DFT results

bare amorphous Al2O3, one impact of a neutral 25 eV H atom, along the normal, targeting a point 0.1 Å from the highest Al, on a line 0.10 Å from Al 0.5 Å below the top and 1.69 Å from O at the top, slab at 0 K | r2SCAN molecular dynamics (remark: not checked against measurements; one trajectory, not a mean; a learned potential made the glass) | kinetic energy of the scattered H 21.91 eV | E_f/Ei of the scattered H 87.6 % | θf (scattered H, from normal) 22 ° | H scattering angle on reflection (0 = undeflected) 158 °